Calculated properties

DFT (LDA) run on Be7NbO9F (P2) finished: net magnetization = 0.0 Bohr magnetons per atom
r2SCAN+D4 run on LiTiN3 (C2/m) finished: net magnetization = 0.0 Bohr magnetons per atom
DFT-r2SCAN run on monoclinic Hf₃GeO₈ (P2, monoclinic) finished: net magnetization = 0.0 Bohr magnetons per atom
r2SCAN+rVV10 run on orthorhombic RbN₃ (Cmcm, orthorhombic) finished: net magnetization = 0.0 Bohr magnetons per atom
r2SCAN+rVV10 run on ZrCuSiAs-type LaZnAsO (P4/nmm, tetragonal) finished: net magnetization = 0.0 Bohr magnetons per atom
DFT-HSE06 run on tetragonal KNa₂BN₂ (I4/mmm, tetragonal) finished: net magnetization = 0.0 Bohr magnetons per atom
DFT-r2SCAN run on TaNS (R-3m) finished: net magnetization = 0.0 Bohr magnetons per atom
DFT-HSE06 run on rhombohedral SrGa₂SnO₆ (R3̄, rhombohedral) finished: net magnetization = 0.0 Bohr magnetons per atom